crystal, symmetry, theory, result
tetragonal NbIr2Cu, I4/mmm, PET-OMat-S (machine-learned potential), G_VRH 98.58 GPa; VRH Young's modulus 260.9 GPa; C11 330.6 GPa; C12 180.3 GPa; C13 214.2 GPa; C33 339.8 GPa
trigonal InAl2P2N, P3m1, PBEsol, G_VRH 44.68 GPa; VRH Young's modulus 116.0 GPa; C11 164.7 GPa; C12 63.53 GPa; C13 54.14 GPa; C33 192.1 GPa
SrCa2O3, Immm, rigid-ion Morse (force field), G_VRH 24.97 GPa; VRH Young's modulus 67.63 GPa; VRH Poisson's ratio 0.354; polycrystalline longitudinal sound velocity 5.421 km/s; polycrystalline transverse sound velocity 2.575 km/s; Debye temperature derived from elastic moduli 343.3 K
monoclinic ordered GaTa0.5Nb0.5O4, P2, SevenNet-0+D3(BJ) (machine-learned potential), G_VRH 73.57 GPa; VRH Young's modulus 195.4 GPa; VRH Poisson's ratio 0.328; polycrystalline longitudinal sound velocity 6.441 km/s; polycrystalline transverse sound velocity 3.257 km/s; Debye temperature derived from elastic moduli 491.8 K
orthorhombic Rb2AuBi, Cmcm, MACE-MPA-0 (machine-learned potential), G_VRH 5.35 GPa; VRH Young's modulus 14.38 GPa; VRH Poisson's ratio 0.343; polycrystalline longitudinal sound velocity 1.954 km/s; polycrystalline transverse sound velocity 0.955 km/s; Debye temperature derived from elastic moduli 92.76 K
TiHfZr2, P4/mmm, PET-OMat-S (machine-learned potential), G_VRH 27.47 GPa; VRH Young's modulus 74.15 GPa; C11 116.2 GPa; C12 62.61 GPa; C13 67.83 GPa; C33 111.9 GPa
Pb4Ge3Si3, Imm2, MACE-MPA-0 (machine-learned potential), G_VRH 10.34 GPa; VRH Young's modulus 28.76 GPa; VRH Poisson's ratio 0.391; polycrystalline longitudinal sound velocity 2.988 km/s; polycrystalline transverse sound velocity 1.265 km/s; Debye temperature derived from elastic moduli 138.5 K
rhombohedral BaSrPdGa, R3m, PET-MAD-S 1.6 (machine-learned potential), G_VRH 9.49 GPa; VRH Young's modulus 25.12 GPa; C11 49.29 GPa; C12 25.95 GPa; C13 11.21 GPa; C33 30.21 GPa
trigonal ordered Hf0.5Zr1.5In, P-3m1, PET-OMAD-S (machine-learned potential), G_VRH 46.40 GPa; VRH Young's modulus 120.9 GPa; maximum phonon frequency at Γ (simulation cell) 201.3 cm-1; ΔE_mix vs. P63/mmc Zr2In and P63/mmc Hf2In -3.430 meV atom⁻¹; VRH Poisson's ratio 0.303; polycrystalline longitudinal sound velocity 4.323 km/s
cubic SrSi2, -, PET-OMAD-S (machine-learned potential), G_VRH 30.91 GPa; VRH Young's modulus 78.78 GPa; C11 83.87 GPa; C12 45.30 GPa; C44 42.41 GPa; VRH Poisson's ratio 0.274
rhombohedral Sr2SBr2, R-3m, PET-OMAD-S+D3(BJ) (machine-learned potential), G_VRH 13.20 GPa; VRH Young's modulus 33.94 GPa; C11 55.13 GPa; C12 16.66 GPa; C13 17.21 GPa; C33 32.09 GPa
SrAu2Zn, R-3m, SevenNet-l3i5 (machine-learned potential), G_VRH 15.60 GPa; VRH Young's modulus 42.48 GPa; C11 82.34 GPa; C12 51.22 GPa; C13 34.83 GPa; C33 63.37 GPa